formula; symmetry; case; method; remark; computed electronic band gap [eV]; experiment
monoclinic InGaAl2Sb4; Pm; -; DFT (PBE); doubtful: the gap is so narrow that the bands may be crossed or inverted; 0.07; -
rhombohedral SrSnS3; R3m; pressure: 2 GPa; DFT-LDA; -; 0.33; -
trigonal WTeReO9; P3m1; -; DFT (PBEsol); -; 0.00; -
monoclinic In3GaN4; Pm; (001) plane strained biaxially by +1%; PBEsol+D3(BJ); doubtful: so small a gap may close between the k-points; 0.06; -
orthorhombic CoAuGeSi; Pmn21; (010) plane strained biaxially by -3.6%; DFT (PBEsol); -; 0.00; -
SrAl2ZrO6; Imm2; -; PBE0@PBE; -; 6.19; -
cubic perovskite BaTiO3; -; -; r2SCAN meta-GGA; -; 2.15; band gap = 3.41 eV (thermal gap from high-temperature equilibrium conductivity (above 600 C), conductivity minimum vs PO2)
hexagonal ThFe2H2; P6/mmm; -; r2SCAN+rVV10; -; 0.00; -